Calculated properties

Formula	Symmetry	Case	Functional	Remark	Result
NaBa2O6I	I4/mmm	F-for-O substitution (F_O), sublattice concentration 1/18	MS0	-	total spin magnetic moment of the cell 1.001 Bohr magnetons; largest local magnetic moment (spin contribution) 0.172 Bohr magnetons
BaO3	Aea2	P substituting for O (5-fold site), 16.7% P	PBEsol	-	total spin magnetic moment of the cell 0.967 Bohr magnetons; largest local magnetic moment (spin contribution) 0.113 Bohr magnetons
Fe13Ge3	Pm-3m	Be-for-Fe substitution (Be_Fe) (site 1 of 4), sublattice concentration 1/26	r2SCAN	doubtful: two programs disagree under PBEsol	total spin magnetic moment of the cell 62.88 Bohr magnetons
zircon-type ScVO4	I41/amd	Li substituting for V, 1 in 8	PBEsol	-	total spin magnetic moment of the cell 4 Bohr magnetons; largest local magnetic moment (spin contribution) 0.724 Bohr magnetons
In5Ga3P4As4	Cm	neutral vacant Ga site (Vac_Ga) (site 3 of 3), periodic cell with 32 atoms	HLE16	doubtful: the moment doesn't fit the electron count, so bands are partly filled on this k-mesh	total spin magnetic moment of the cell 1.526 Bohr magnetons; largest local magnetic moment (spin contribution) 0.425 Bohr magnetons
InGa5PAs5	P2	Cd substituting for Ga (site 2 of 3), 1 in 10	vdW-DF-C09	doubtful	total spin magnetic moment of the cell 0.000 Bohr magnetons; largest local magnetic moment (spin contribution) 0.000 Bohr magnetons
Mg2GaHg5Te8	P1	closely spaced impurity pair	LDA	doubtful	total spin magnetic moment of the cell 0.001 Bohr magnetons
3R-silver indium oxide	-	Re-for-In substitution (Re_In), sublattice concentration 1/7	PBEsol+SOC	doubtful: the moment doesn't fit the electron count, so bands are partly filled on this k-mesh	total spin magnetic moment of the cell 2.887 Bohr magnetons; largest local magnetic moment (spin contribution) 2.157 Bohr magnetons; highest atom-resolved orbital moment m_L in absolute value 0.104 Bohr magnetons
Ag4CdGe2S7	Cc	Pd-for-Ag substitution (Pd_Ag) (site 4 of 4), sublattice concentration 1/8	r2SCAN	-	total spin magnetic moment of the cell 1 Bohr magnetons; largest local magnetic moment (spin contribution) 0.492 Bohr magnetons
SrNiH6	R-3m	neutral vacant H site (Vac_H), periodic cell with 32 atoms	PBEsol+SOC	-	total spin magnetic moment of the cell 1 Bohr magnetons; largest local magnetic moment (spin contribution) 0.450 Bohr magnetons; highest atom-resolved orbital moment m_L in absolute value 0.042 Bohr magnetons
zinc blende beryllium sulfide	-	Bi-for-Be substitution (Bi_Be), sublattice concentration 1/16	PBEsol+D3	doubtful: the moment doesn't fit the electron count, so bands are partly filled on this k-mesh	total spin magnetic moment of the cell 0.778 Bohr magnetons; largest local magnetic moment (spin contribution) 0.115 Bohr magnetons
Cs2SiH6	Fm-3m	Ga-for-Si substitution (Ga_Si), sublattice concentration 1/8	r2SCAN	-	total spin magnetic moment of the cell 1 Bohr magnetons; largest local magnetic moment (spin contribution) 0.115 Bohr magnetons
La2Pd2O5	P4_2/m	Au-for-Pd substitution (Au_Pd), sublattice concentration 1/8	r2SCAN	-	total spin magnetic moment of the cell 1 Bohr magnetons; largest local magnetic moment (spin contribution) 0.412 Bohr magnetons
potassium hexachloromanganate(IV)	Fm-3m	S-for-Cl substitution (S_Cl), sublattice concentration 1/24	RS-DDH	-	total spin magnetic moment of the cell 13 Bohr magnetons; largest local magnetic moment (spin contribution) 3.288 Bohr magnetons
MnCr2Se4	P-1	neutral Mn vacancy, 28-atom cell	LDA	doubtful: the moment doesn't fit the electron count, so bands are partly filled on this k-mesh	total spin magnetic moment of the cell 3.35 Bohr magnetons; largest local magnetic moment (spin contribution) 4.174 Bohr magnetons
MgSiO3 post-perovskite	Cmcm	Ti substituting for Mg, 1 in 10	LDA	-	total spin magnetic moment of the cell 2 Bohr magnetons; largest local magnetic moment (spin contribution) 1.550 Bohr magnetons